Simulation summary

* diamond cubic Si [Fd-3m, cubic], Cr_Si center, charge -1, spin 3/2, about C3v symmetry, nucleus: Si with 4 Si at 2.34 to 2.36 Å, 5.86 Å from the atom with the most spin, mean of 3 alike: PBEsol on HSE06 geometries (remark: the isotropic part lacks core polarization) Fermi-contact hyperfine coupling a for silicon-29 -5.20 MHz, anisotropic part b of the silicon-29 hyperfine interaction (where A∥ = a + 2b) -0.06 MHz